{"compound": "trigonal Fe2 H4 Mg3 O8", "space_group": "P-3m1", "method": "r²SCAN+rVV10", "D_calc [g/cm3]": 3.32, "formation energy with respect to competing phases [meV per atom]": 51, "E_coh [eV/atom]": 4.73}